P substituting for Si at the (011) twin boundary in C54 TiSi2, 0.88 solute atoms per nm², with a the shortest axis and c the longest / RPBE (remark: not checked against measurements; the solute's site lies off the boundary plane) / segregation energy from the same sort of site in bulk TiSi2 (negative if bound) (most stable site) 0.03 eV